First-principles data

Crystal	System	Theory	Remark	Result
Ta at the (112̄3)[11̄00] symmetric tilt boundary in hexagonal close-packed Ru	Ru-site substitution, solute areal density 1.21 nm⁻²	LAK + Landauer transport	the same calculation in r2SCAN missed its lab check on pure metals' clean boundaries; may not be converged	excess specific resistance relative to the clean boundary 0.004 fΩ m²; RA product 0.661 fΩ m²; mean electron reflectivity 53.6 %; areal Landauer conductance 0.8113 ×10¹⁵ S/m²
H-doped Σ13 (510)[001] symmetric tilt grain boundary of bcc Mo	at interstitial sites, 3.95 atoms nm⁻² of solute	LAK + Landauer transport	the same calculation in r2SCAN missed its lab check on pure metals' clean boundaries; may not be converged	excess specific resistance relative to the clean boundary -0.080 fΩ m²; RA product 0.544 fΩ m²; mean electron reflectivity 39.4 %; areal Landauer conductance 0.7237 ×10¹⁵ S/m²
S substituting for Al at the Σ7 (321)[-111] symmetric tilt grain boundary in CsCl-type NiAl	1.09 solute atoms per nm²	r2SCAN + Landauer transport	this method missed its lab check on pure metals' clean boundaries; may not be converged	excess specific resistance relative to the clean boundary -0.022 fΩ m²; RA product 0.717 fΩ m²; mean electron reflectivity 42.8 %; areal Landauer conductance 0.5967 ×10¹⁵ S/m²
Sn substituting for Al at the Σ3 (112)[11̄0] symmetric tilt grain boundary in CsCl-type RuAl	number of solute atoms per unit GB area = 1.15 nm⁻²	LAK + Landauer transport	the same calculation in r2SCAN missed its lab check on pure metals' clean boundaries; may not be converged	excess specific resistance relative to the clean boundary -0.023 fΩ m²; RA product 0.674 fΩ m²; mean electron reflectivity 47.9 %; areal Landauer conductance 0.7104 ×10¹⁵ S/m²
S substituting for Al at the Σ5 (310)[001] symmetric tilt grain boundary in L12 Al3Sc	0.95 solute atoms per nm²	PBEsol + Landauer transport	the same calculation in r2SCAN missed its lab check on pure metals' clean boundaries; may not be converged	excess specific resistance relative to the clean boundary 0.31 fΩ m²; RA product 2.07 fΩ m²; mean electron reflectivity 54.6 %; areal Landauer conductance 0.2640 ×10¹⁵ S/m²
Cl substituting for Si at the Σ9 (221)[1-10] symmetric tilt grain boundary in fluorite CoSi2	number of solute atoms per unit GB area = 2.36 nm⁻²	r2SCAN + Landauer transport	this method missed its lab check on pure metals' clean boundaries; may not be converged	excess specific resistance relative to the clean boundary -0.13 fΩ m²; RA product 1.86 fΩ m²; mean electron reflectivity 60.1 %; areal Landauer conductance 0.3239 ×10¹⁵ S/m²
O at the Σ5 (310)[001] symmetric tilt grain boundary in fcc Rh	at interstitial sites, 1.09 atoms nm⁻² of solute	PBEsol + Landauer transport	the same calculation in r2SCAN missed its lab check on pure metals' clean boundaries; may not be converged	excess specific resistance relative to the clean boundary -0.005 fΩ m²; RA product 0.538 fΩ m²; mean electron reflectivity 55.9 %; areal Landauer conductance 1.038 ×10¹⁵ S/m²
F at the (3 4̄ 0)/(2 1̄1 10) Σ75 asymmetric GB (52.2°) of fcc Cu	lowest-lying configuration found, 8.34 solute atoms nm⁻²	PBEsol + Landauer transport	the same calculation in r2SCAN missed its lab check on pure metals' clean boundaries; the solute changed the boundary's structure	excess specific resistance relative to the clean boundary 0.933 fΩ m²; RA product 1.13 fΩ m²; mean electron reflectivity 56.9 %; areal Landauer conductance 0.5042 ×10¹⁵ S/m²
Cu substituting for Mo at the (112)[1-10] symmetric tilt grain boundary in C11b MoSi2	2.44 solute atoms per nm²	r2SCAN + Landauer transport	this method missed its lab check on pure metals' clean boundaries; the functionals differ widely on the added resistance; may not be converged; sensitive to the cell, as the crystal has few channels	excess specific resistance relative to the clean boundary 5.9 fΩ m²; RA product 20.7 fΩ m²; mean electron reflectivity 72.9 %; areal Landauer conductance 0.03518 ×10¹⁵ S/m²
C at the asymmetric 104° grain boundary (2 -3 5)/(-1 0 -1) in MnP-type NiSi	lowest-lying configuration found, 3.16 solute atoms nm⁻²	PBEsol + Landauer transport	the same calculation in r2SCAN missed its lab check on pure metals' clean boundaries; the solute changed the boundary's structure; a lower structure may exist; may depend on the cell's size; may not be converged	excess specific resistance relative to the clean boundary 0.33 fΩ m²; RA product 2.18 fΩ m²; mean electron reflection probability for incidence from the (2 3̄ 5) grain 55.2 %; mean electron reflection probability for incidence from the (1̄ 0 1̄) grain 58.6 %; areal Landauer conductance 0.2615 ×10¹⁵ S/m²
B at the Σ11 (113) symmetric tilt boundary about [11̄0] in fcc Ir	at interstitial sites, 8.16 atoms nm⁻² of solute	PBEsol+SOC + Landauer transport	the same calculation in r2SCAN missed its lab check on pure metals' clean boundaries; may not be converged	excess specific resistance relative to the clean boundary 0.15 fΩ m²; RA product 0.478 fΩ m²; mean electron reflectivity 48.1 %; areal Landauer conductance 1.007 ×10¹⁵ S/m²
P substituting for Ti at the (011) twin boundary in C54 TiSi2	3.53 solute atoms per nm², with a the shortest axis and c the longest	LAK + Landauer transport	the same calculation in r2SCAN missed its lab check on pure metals' clean boundaries; may not be converged	excess specific resistance relative to the clean boundary 1.22 fΩ m²; RA product 2.03 fΩ m²; mean electron reflectivity 55.5 %; areal Landauer conductance 0.2735 ×10¹⁵ S/m²